Simulation summary

HSE06 on r2SCAN geometries gives an O atom (bonded to 2 In, 1 Ga and 1 Zn at 1.88 to 2.26 Å) in amorphous InGaZnO₄ generated with a cooling rate of 3 K/ps (undefected host, quenched structure no. 2) (remark: such values missed their lab check; a learned potential made the glass) a quadrupole coupling C_Q of ¹⁷O of -3.08 MHz.